DFT results

P42/nmc tetragonal Hf0.75Zr0.25O2 containing 3.12% titanium on the metal sites, cell and ions relaxed to zero stress, single Hf23Zr8TiO64 SQS cell
functional: r²SCAN+rVV10
mean Bader charge of Ti: 2.32 e
mean Bader charge of Hf: 2.74 e
mean Bader charge of Zr: 2.70 e
mean Bader charge of O: -1.36 e